Computed values

Within HSE06 on r²SCAN geometries, an In atom (neighbours O at 2.08, 2.08, 2.12, 2.13 and 2.34 Å; nearest metal In at 2.94 Å; 2.32 Å from the defect) at an O vacancy (charge +2; the missing O was bonded to 3 In; nearest metals In at 2.3 Å, In at 2.4 Å, In at 2.8 Å, In at 3.6 Å and In at 3.6 Å) in a-InGaZnO (In:Ga:Zn = 4:1:1) (remark: such values missed their lab check, which had only other elements; a learned potential made the glass; includes a lasting rearrangement of the glass) is found to have a quadrupole coupling C_Q of ¹¹⁵In of 295 MHz and a field-gradient asymmetry η of 0.06.
Within HSE06, La on Zr's site next to Nb on Zr's site in monoclinic ZrO2 (P21/c) (in its lowest form at each charge) (remark: the supercell may bias an open shell's anisotropy; it may have changed its form; not checked against measurements) is found to have a change in formation energy at -2% biaxial strain in the (001) plane (charge -1, Fermi level at the valence band top) of 431 meV.
Within rev-vdW-DF2, the band of the O-H stretch of OH bonded to Si (one mode per cell) at the reacting site after the step O-SiMe3* + MoO2Cl2 → O-MoO2Cl* + SiMe3Cl (earlier: SiMe3(NMe2) binds at O-H and loses NMe2 as HNMe2) on hydroxylated (101) face of α-cristobalite SiO2 with 4.9 OH nm⁻² present as single silanols (1.6 nm² supercell) (remark: the product may have lower forms) is found to have a mean length of the stretching bonds of 0.971 Å.
H/TaC(100) (single adatom, bare surface) was studied in r²SCAN+rVV10, where its distance to the nearest Ta atom (at its lowest site) equals 1.81 Å, its height above the clean surface's outermost atom (at its lowest site) equals 1.82 Å, its Bader charge (at its lowest site) equals -0.48 e and its magnitude of its Hirshfeld spin moment (at its lowest site) equals 0.00 μB.
Within HSE06, a Sc atom occupying a B lattice site (ScB) in zinc blende boron arsenide (each chemical potential set to the energy per atom of the pure element) (remark: a hybrid suits this metal reservoir poorly; not checked against measurements) is found to have a formation energy with Fermi level in mid gap of 2.65 eV, a most stable charge with Fermi level in mid gap of 0.00 e, a formation energy with Fermi level at valence band top (charge +1) of 2.47 eV and a formation energy with Fermi level at valence band top (charge 0) of 2.65 eV.
Within r²SCAN + harmonic transition-state theory, near-interface V_O, monoclinic HfO2(001) on amorphous SiO2 (0.5 Å into the monoclinic HfO2 from interface 2, total charge +2, reaction: H in the O vacancy + H on a nearby anion → the vacancy + H2) (remark: one path at one site in one model; an end point may not be fully relaxed; more than one step, with one saddle converged; the path dips below its start; only H's modes are counted, with one too many at the saddle; no tunnelling; not checked against measurements) is found to have a kinetic isotope effect on the forward rate, hydrogen over deuterium (at 125 °C) of 1.1 and a kinetic isotope effect on the forward rate, hydrogen over deuterium (at 400 °C) of 1.0.
A Mn atom occupying a Ti lattice site (MnTi) in anatase titanium dioxide (charge -2, spin 5/2, about D2d symmetry, nucleus: Mn with 6 O at 2.05 to 2.19 Å, part of the defect and with the most spin) was studied in DD-PBE0 on HSE06 geometries (remark: transition-metal guests' couplings missed their lab check; the orbital term is left out, and may be large), where its isotropic ⁵⁵Mn hyperfine coupling a equals -151 MHz and its axial ⁵⁵Mn hyperfine coupling b (A∥ = a + 2b) equals 0.89 MHz.
a threefold-coordinated Ge with two Si and one Ge neighbours and an unpaired dangling bond, near SiO2 on relaxed Si0.25Ge0.75(001) (1.4 Å into the Si0.25Ge0.75 from interface 1, total charge 0, reaction: Ge-H → bare Ge + H in a nearby bond) was studied in HISS (remark: one path at one site in one model; more than one step, with one saddle converged; the same calculation in HSE06 missed its lab check), where its forward barrier equals 2.50 eV and its reverse barrier equals 0.77 eV.